Simulation summary

Calculations on the reaction Al* + PMe3(g) → Al(PMe3)* at a top Al atom (originally bonded to 2 O and 2 F) on amorphous Al₂O₃ film surface carrying 7.2 fluorine atoms per nm² (periodic surface cell, 1.11 nm² in area) with RPBE//r²SCAN+rVV10 (remark: not checked against measurements; one patch of a glass that a learned potential made; the surface is metastable, as it has a lower form) yield a ΔE_uptake of the ligand of -0.76 eV.